Simulation summary

anatase-type TiO2, (100) film at -3% biaxial strain, space group Imma, the ideal anatase cell's axes, single domain at 0 K and fixed strain / LDA (remark: the same calculation in r2SCAN+rVV10 missed its lab check; its symmetry isn't settled) / mean static permittivity: 51.3 / static permittivity normal to the film: 96.7 / static permittivity along a: 96.7 / static permittivity along b: 34.4 / static permittivity along c: 22.7
ZrO2 (polar orthorhombic Pca2₁) doped with Ga on 6.25% of the cation sublattice and charge-balanced by vacancies on 1.56% of O sites, (111) thin film under 0% biaxial strain, one quasirandom Zr30Ga2O63 supercell / LDA (remark: not checked against measurements) / mean static permittivity (at fixed strain): 28.2 / static permittivity normal to the film (at fixed strain): 29.8 / mean optical permittivity: 5.42 / static permittivity along the long axis a (at fixed strain): 21.4 / static permittivity along b (at fixed strain): 27.5 / static permittivity along the polar axis c (at fixed strain): 35.6
titanium-doped Hf0.5Zr0.5O2 in the polar Pca2_1 phase, Ti on 9.38% of cation sites, relaxed lattice parameters and positions (zero stress), one Zr15Hf14Ti3O64 SQS, no configurational averaging / HSE06 / mean static permittivity (at fixed strain): 26.1 / static permittivity along the long axis a (at fixed strain): 21.3 / static permittivity along b (at fixed strain): 28.3 / static permittivity along the polar axis c (at fixed strain): 28.7
ZrO2 in the monoclinic P21/c phase, in-plane lattice fixed to the polar phase's (111) plane at -3% biaxial strain, most stable orientation of this phase / LDA (remark: not checked against measurements) / mean static permittivity (at fixed strain): 20.1 / static permittivity normal to the film (at fixed strain, with its long axis at about 55° to the film's normal, its twofold axis at about 55° to the film's normal and the normal within its acute angle): 21.6 / mean optical permittivity: 5.38 / lowest principal static permittivity (at fixed strain): 15.8 / middle principal static permittivity (at fixed strain): 20.4 / highest principal static permittivity (at fixed strain): 24.1
Y-doped m-Hf0.5Zr0.5O2 (P21/c), 18.8 cat% Y, with 4.69% compensating O vacancies, relaxed lattice parameters and positions (zero stress), one Hf13Zr13Y6O61 SQS, no configurational averaging / LDA / mean static permittivity (at fixed strain): 17.5 / lowest principal static permittivity (at fixed strain): 15.6 / middle principal static permittivity (at fixed strain): 17.9 / highest principal static permittivity (at fixed strain): 19.0
germanium-doped ZrO2 in the polar Pca2_1 phase, Ge on 6.25% of cation sites, (111) thin film under 0% biaxial strain, one quasirandom Zr30Ge2O64 supercell / r2SCAN+rVV10 (remark: not checked against measurements) / mean static permittivity (at fixed strain): 26.6 / static permittivity normal to the film (at fixed strain): 27.9 / mean optical permittivity: 4.99 / static permittivity along the long axis a (at fixed strain): 20.4 / static permittivity along b (at fixed strain): 28.9 / static permittivity along the polar axis c (at fixed strain): 30.5
charge-compensated Yb-doped tetragonal ZrO2 (P42/nmc) with Yb on 18.8% of cation sites and vacancies on 4.69% of O sites, relaxed lattice parameters and positions (zero stress), one Zr26Yb6O61 SQS, no configurational averaging / PBEsol (remark: the same calculation in r2SCAN+rVV10 missed its lab check; nearer to cubic than to tetragonal) / mean static permittivity (at fixed strain): 35.4 / lowest principal static permittivity (at fixed strain): 32.2 / middle principal static permittivity (at fixed strain): 34.5 / highest principal static permittivity (at fixed strain): 39.5
rutile TiO2 with 1 Ta for Ti and 1 N for O in 8 formula units, lowest arrangement found, stress-free, space group Cm, the ideal rutile cell's axes a ≤ b, single domain at 0 K and fixed strain / r2SCAN+rVV10 with PBEsol's Born charges and ε∞ (remark: this method missed its lab check; the cell is polar, so this may be a frozen ferroelectric's response; undoped rutile TiO2 comes out much too soft) / mean static permittivity: 149 / static permittivity along a: 137 / static permittivity along b: 137 / static permittivity along c: 173
Cd-doped m-ZrO2 (P21/c), 6.25 cat% Cd, with 3.12% compensating O vacancies, relaxed lattice parameters and positions (zero stress), one Zr30Cd2O62 SQS, no configurational averaging / HSE06 / mean static permittivity (at fixed strain): 19.1 / lowest principal static permittivity (at fixed strain): 16.6 / middle principal static permittivity (at fixed strain): 19.9 / highest principal static permittivity (at fixed strain): 20.8
tetragonal (P42/nmc) HfO2 with Si on 6.25% of the cation sites, clamped to the polar phase's (111) plane at 0% biaxial strain, in its own lowest orientation, one quasi-random Hf30Si2O64 cell / r²SCAN (remark: the same calculation in r2SCAN+rVV10 missed its lab check; the tetragonal cell is distorted, and is tetragonal only on average; linear only in small fields; functionals disagree widely) / mean static permittivity (at fixed strain): 44.5 / static permittivity normal to the film (at fixed strain, with its fourfold axis at about 55° to the film's normal): 40.9 / lowest principal static permittivity (at fixed strain): 19.0 / middle principal static permittivity (at fixed strain): 40.7 / highest principal static permittivity (at fixed strain): 73.9
tetragonal (P42/nmc) ZrO2 with La on 6.25% of the cation sites and Ta on 6.25% of the cation sites, clamped to the polar phase's (001) plane at -2% biaxial strain, in its own lowest orientation, one quasi-random Zr28La2Ta2O64 cell / r2SCAN+rVV10 (remark: this method missed its lab check) / mean static permittivity (at fixed strain): 46.1 / static permittivity normal to the film (at fixed strain, with its fourfold axis along the film's normal): 22.8 / lowest principal static permittivity (at fixed strain): 22.5 / middle principal static permittivity (at fixed strain): 53.6 / highest principal static permittivity (at fixed strain): 62.2
germanium-doped Hf0.25Zr0.75O2 in the polar Pca2_1 phase, Ge on 3.12% of cation sites, relaxed lattice parameters and positions (zero stress), one Zr24Hf7GeO64 SQS, no configurational averaging / r²SCAN / mean static permittivity (at fixed strain): 25.3 / static permittivity along the long axis a (at fixed strain): 21.0 / static permittivity along b (at fixed strain): 27.7 / static permittivity along the polar axis c (at fixed strain): 27.3
monoclinic (P21/c) Hf0.5Zr0.5O2 with Ce on 6.25% of the cation sites, clamped to the polar phase's (001) plane at 0% biaxial strain, in its own lowest orientation, one quasi-random Hf15Zr15Ce2O64 cell / r2SCAN+rVV10 (remark: not checked against measurements) / mean static permittivity (at fixed strain): 19.4 / static permittivity normal to the film (at fixed strain, with its long axis along the film's normal and its twofold axis in the film's plane): 16.4 / mean optical permittivity: 4.89 / lowest principal static permittivity (at fixed strain): 16.1 / middle principal static permittivity (at fixed strain): 20.6 / highest principal static permittivity (at fixed strain): 21.6
(Al, V)-codoped t-ZrO2 (P42/nmc) with dopants on 9.38% and 9.38% of cation sites, respectively, relaxed lattice parameters and positions (zero stress), one Zr26Al3V3O64 SQS, no configurational averaging / r²SCAN (remark: the same calculation in r2SCAN+rVV10 missed its lab check; the tetragonal cell is distorted, and is tetragonal only on average; the cell is held, and may deform if free; linear only in small fields) / mean static permittivity (at fixed strain): 34.5 / lowest principal static permittivity (at fixed strain): 19.7 / middle principal static permittivity (at fixed strain): 39.2 / highest principal static permittivity (at fixed strain): 44.5
Be-doped m-ZrO2 (P21/c), 9.38 cat% Be, with 4.69% compensating O vacancies, relaxed lattice parameters and positions (zero stress), one Zr29Be3O61 SQS, no configurational averaging / r²SCAN / mean static permittivity (at fixed strain): 18.6 / lowest principal static permittivity (at fixed strain): 16.4 / middle principal static permittivity (at fixed strain): 19.3 / highest principal static permittivity (at fixed strain): 20.0
rutile-structured TiO2 with Gd-for-Ti and F-for-O substitutions (1 and 1, respectively, per 8-f.u. supercell), lowest-energy arrangement identified, unstressed, P1, a ≤ b in the ideal rutile setting, single-domain constant-strain response at 0 K / LDA (remark: the same calculation in r2SCAN+rVV10 missed its lab check; the cell is polar, so this may be a frozen ferroelectric's response; undoped rutile TiO2 comes out much too soft) / mean static permittivity: 65.3 / static permittivity along a: 71.5 / static permittivity along b: 57.2 / static permittivity along c: 67.2